Task: estimate the r2SCAN result for an In atom (bonded to 4 O; 3.60 Å from the defect) at an O vacancy (charge 0; the missing O was bonded to 1 In and 2 Ga; nearest metals Ga at 1.4 Å, In at 1.9 Å, Ga at 2.0 Å, In at 3.5 Å and In at 3.6 Å) in amorphous In-Ga-Zn-O (In:Ga:Zn = 4:1:1) (remark: such values missed their lab check, which had only other elements; a learned potential made the glass).
Answer: nuclear quadrupole interaction constant C_Q(¹¹⁵In) -159 MHz and quadrupolar asymmetry 0.60

Q: What does HSE06 on r²SCAN geometries give for an In atom (bonded to 5 O; 3.90 Å from the defect) at an O vacancy (charge +2; the missing O was bonded to 2 In and 1 Zn; nearest metals In at 2.5 Å, Zn at 2.6 Å, In at 2.7 Å, Ga at 3.3 Å and Ga at 3.6 Å) in amorphous InGaZnO₄ with a low mass density of 4.75 g cm⁻³ (remark: such values missed their lab check, which had only other elements; a learned potential made the glass; the structure isn't a minimum in HSE06; includes a lasting rearrangement of the glass; the sign means little, as η is near 1)?
A: The nuclear quadrupole interaction constant C_Q(¹¹⁵In) is -131 MHz.

Q: What does HSE06 on r²SCAN geometries give for an In atom (bonded to 5 O; to 6 O without the defect; 2.52 Å from the defect) at an O vacancy (charge +2; the missing O was bonded to 2 In, 1 Ga and 1 Zn; nearest metals Zn at 2.1 Å, In at 2.5 Å, In at 2.5 Å, Ga at 2.7 Å and In at 3.5 Å) in amorphous In-Ga-Zn-O (In:Ga:Zn = 3:1:1) (remark: such values missed their lab check, which had only other elements; a learned potential made the glass; includes a lasting rearrangement of the glass)?
A: The nuclear quadrupole interaction constant C_Q(¹¹⁵In) is 122 MHz.

Task: estimate the LAK on r²SCAN geometries result for an In atom (with a share of the trapped electrons; neighbours O at 2.11, 2.13, 2.23, 2.31 and 2.38 Å; nearest metal Ga at 2.78 Å; 1.95 Å from the defect) at an O vacancy (charge 0; the missing O was bonded to 2 In and 1 Ga; nearest metals Ga at 1.6 Å, In at 2.0 Å, In at 2.6 Å, In at 2.9 Å and In at 3.7 Å) in amorphous In-Ga oxide (In:Ga = 3:1) (remark: such values missed their lab check, which had only other elements; a learned potential made the glass).
Answer: nuclear quadrupole interaction constant C_Q(¹¹⁵In) 266 MHz and quadrupolar asymmetry 0.48

Q: What does HSE06 on r²SCAN geometries give for an In atom (bonded to 6 O; 3.54 Å from the defect) at an O vacancy holding two H (charge 0; as two H on metals; the missing O was bonded to 2 In, 1 Ga and 1 Zn; nearest metals Zn at 1.9 Å, In at 2.2 Å, Ga at 2.3 Å, In at 2.6 Å and Zn at 3.1 Å) in amorphous In-Ga-Zn-O (In:Ga:Zn = 2:1:2) (remark: such values missed their lab check, which had only other elements; a learned potential made the glass; includes a lasting rearrangement of the glass)?
A: The nuclear quadrupole interaction constant C_Q(¹¹⁵In) is 118 MHz.

Task: estimate the LAK on r²SCAN geometries result for an In atom (bonded to 6 O; 2.98 Å from the defect) at interstitial H (charge +1; as a hydroxyl; nearest metals Ga at 2.4 Å, Ga at 2.5 Å, In at 2.5 Å, Ga at 2.8 Å and Ga at 2.9 Å) in indium gallium oxide (amorphous, 1 In per 5 Ga) (remark: such values missed their lab check, which had only other elements; a learned potential made the glass).
Answer: nuclear quadrupole interaction constant C_Q(¹¹⁵In) 275 MHz

Q: What does r2SCAN give for an In atom (bonded to 4 O and 1 H; to 4 O without the defect; 2.01 Å from the defect) at interstitial H (charge -1; as H on metal; nearest metals Zn at 1.7 Å, In at 2.0 Å, Zn at 2.4 Å, Ga at 3.2 Å and In at 3.2 Å) in amorphous In-Ga-Zn-O (In:Ga:Zn = 4:2:3) (remark: such values missed their lab check, which had only other elements; a learned potential made the glass; usually not the lowest form at this charge)?
A: The nuclear quadrupole interaction constant C_Q(¹¹⁵In) is -342 MHz and the quadrupolar asymmetry is 0.48.

Task: estimate the r2SCAN result for an In atom (bonded to 5 O; to 6 O without the defect; 2.49 Å from the defect) at interstitial H (charge +1; as a hydroxyl; nearest metals In at 2.5 Å, In at 2.6 Å, Ga at 2.6 Å, In at 2.6 Å and In at 2.7 Å) in amorphous In-Ga oxide (In:Ga = 2:1) (remark: such values missed their lab check, which had only other elements; a learned potential made the glass).
Answer: nuclear quadrupole interaction constant C_Q(¹¹⁵In) 217 MHz and quadrupolar asymmetry 0.59